PBEsol ΔSCF on r²SCAN+rVV10 geometries run on adsorbate-free Ir(111), surface Ir atom (bonded to 9 Ir, and to 2 C of the adsorbate; 0.2 Å above the adsorbate-free surface's top heavy atom; one of 2 alike) beside the adsorbed product of the step RuCp2 → Ru(C5H5)* + C5H5*, surface coverage 0.98 nm⁻² (remark: its lab check passed, but had no case like this; the product may have lower forms) finished: core-level Ir 4f7/2 binding energy (from the Fermi level, calibrated to one measured line) = 60.65 eV, core-level Ir 4f7/2 binding-energy shift (relative to the substrate's own line) = -0.16 eV
ωB97X-D3(BJ) run on transition state of the gas-phase ligand exchange Ru(Me-amd)2(CO)2 + AlH3 → RuH(Me-amd)(CO)2 + AlH2(Me-amd), singlet path, step 1 of 2; Me-amd: N,N'-dimethylacetamidinate finished: Al-N distance (bond that the reaction forms) = 1.96 Å, Al-N Mayer bond order (bond that the reaction forms) = 0.56
r²SCAN+rVV10 run on monoclinic (P21/c) ZrO2 with Gd on 12.5% of the cation sites and Nb on 12.5% of the cation sites, stress-free, one quasi-random Zr24Gd4Nb4O64 cell finished: effective coordination number of O = 3.3, mean bond length of O = 2.139 Å
r²SCAN+rVV10 run on a free-standing (011) film of 8 cation layers cut from polar orthorhombic (Pca21) HfO2, polar axis c, with 1 × (O replaced by N on the positive face and O replaced by F on the negative face) per 37 Å² cell (remark: not checked against measurements) finished: spacing between cation layers 1 and 2 (counted from the polarization's positive face) = 1.272 Å, spacing between cation layers 2 and 3 (counted from the polarization's positive face) = 2.001 Å, spacing between cation layers 3 and 4 (counted from the polarization's positive face) = 1.716 Å, spacing between cation layers 4 and 5 (counted from the polarization's positive face) = 1.823 Å, spacing between cation layers 5 and 6 (counted from the polarization's positive face) = 1.740 Å, spacing between cation layers 6 and 7 (counted from the polarization's positive face) = 1.860 Å